A15 GaV₃; PBEsol+DMFT; max. long-lived d moment (PM state): 0.440 μB; highest instantaneous on-site magnetic moment of the d electrons: 1.920 μB; m*/m_band: 1.404